First-principles data

compound & case & theory & remark & result \\
\hline
nitrogen vacancy near the Si2N2O/Si(001) interface & d = 0.4 Å into Si from interface 2, 3 bonded Si neighbours & hybrid DFT (HSE06) & one site in one model; one charge is only metastable; the carrier is trapped on other atoms nearby; this method missed its lab check; includes rebonding & ε_vert(+2→+1) − E_V(Si) 0.72 eV; E_relax after vertical transition (+2 → +1) 1.09 eV; mass-weighted atomic displacement on charge capture or emission, ΔQ (+2/+1) 14.0 amu^½ Å \\
O vacancy near the interface of a HfO2 and SiO2 bilayer on Si(110), HfO2 outermost & interface 2: first SiO2/HfO2 interface, depth in amorphous HfO2: 0.9 Å, nearest neighbors of site: 3 Hf & hybrid DFT (HSE06) & one site in one model; a metastable level; this method missed its lab check & ε_vert(+1→0) − E_V(Si) 1.67 eV; E_relax after vertical transition (+1 → 0) 1.01 eV; mass-weighted atomic displacement on charge capture or emission, ΔQ (+1/0) 5.5 amu^½ Å \\
O dangling bond (backed by one Si) near the interface of SiO2 on Si(001) under 1.5% biaxial compression & d_int = 5.4 Å (in a-SiO2, from interface #1) & hybrid DFT (HSE06) & one site in one model; one charge is only metastable; a nearby site is lower; a lower state of another sort isn't counted; this method missed its lab check & ε_vert(0→-1) − E_V(Si) 0.87 eV; E_relax after vertical transition (0 → -1) 1.10 eV; mass-weighted atomic displacement on charge capture or emission, ΔQ (0/-1) 2.5 amu^½ Å \\
an O vacancy near the interface of HfO2 on Si(001) & 4.2 Å into the amorphous HfO2 from interface 2, the lower (001) face of Si against HfO2, at a site bonded to 3 Hf & hybrid DFT (HSE06) & one site in one model; a metastable level; this method missed its lab check & ε_vert(0→+1) − E_V(Si) 0.01 eV; E_relax after vertical transition (0 → +1) 0.94 eV; mass-weighted atomic displacement on charge capture or emission, ΔQ (+1/0) 5.3 amu^½ Å \\